DFT results

At the transition-state theory on HSE06-D3(BJ)//r²SCAN+rVV10 level, WCl5 adsorbed on a full inhibitor layer of bis(dimethylamino)dimethylsilane (bound by SiMe2(NMe2)2 + H* → SiC4H12N* + C2H7N; 2.1 per nm²), less one molecule per cell, on amorphous SiO2 with 4.1×10¹⁴ OH/cm² (at a gas pressure of 10 Pa, in a 1.45 nm² simulation cell) (remark: not checked against measurements; a better pose may have been missed; one patch of a glass that a learned potential made; the reference layer relaxed to a lower form; the slab has a lower form; with estimated vibrations) shows a log10(equilibrium coverage) of the molecularly adsorbed species at 400 °C, as a fraction of sites and with reactions neglected of -6.5.
At the transition-state theory on HSE06-D3(BJ)//r²SCAN+rVV10 level, H2 adsorbed on amorphous Si3N4 (4.3 NH2 and 4.3 NH per nm²) with MoF6 chemisorbed at a surface N-H site as N-MoF5* after loss of HF (at a gas pressure of 10 Pa, in a 1.16 nm² simulation cell) (remark: not checked against measurements; one patch of a glass that a learned potential made; the precursor's own reaction is doubtful; the slab has a lower form) shows a log10(equilibrium coverage) of the molecularly adsorbed species at 250 °C, as a fraction of sites and with reactions neglected of -7.2.
According to transition-state theory on optB88-vdW//r²SCAN+rVV10, MoCl5 adsorbed on a full inhibitor layer of benzotriazole (bound by benzotriazole → C6H5N3*; 2.0 per nm²) on bare W(110) (1.48 nm² cell, gas at 10 Pa) (remark: not checked against measurements; with estimated vibrations) has a log10(equilibrium coverage) of the molecularly adsorbed species at 400 °C, as a fraction of sites and with reactions neglected of -0.6.
According to transition-state theory on optB88-vdW//r²SCAN+rVV10, HfCl4 adsorbed on a full inhibitor layer of 1-hexyne (bound by BuCCH → C6H9* + ½ H2; 6.3 per nm²) on bare Ru(0001) (1.57 nm² cell, gas at 10 Pa) (remark: not checked against measurements; with estimated vibrations) has a log10(equilibrium coverage) of the molecularly adsorbed species at 250 °C, as a fraction of sites and with reactions neglected of -9.1.